Calculated properties

## Ca3V2O8 (space group C2/m), Sn-for-vanadium substitution, substitution level 1/8
r2SCAN meta-GGA results
remark: doubtful: two programs disagree under PBEsol
substitution energy E_sub: 7.17 eV

## IrCoCuSi (space group F-43m)
optB88-vdW results
DOS within ~0.4 eV of EF: 0.660 states/eV per atom